At the rev-vdW-DF2 level, Zr(NMe2)4 adsorbed on Ru(0001), with a full layer of H in fcc hollows (coverage 0.99 per nm², intact) (remark: partly dissociated, with a bond stretched by over 18%; a bond of the surface opens) shows a shortest bond from adsorbate N to surface H of 1.04 angstrom.